Task: estimate the r²SCAN+rVV10 result for AuGeSe3 (P2_1/c, no. 14).
Answer: volume 27.0 A^3/atom

Q: What does r²SCAN+rVV10 give for Au2SnO4 (I-4m2, no. 119)?
A: The volume is 16.6 A^3/atom.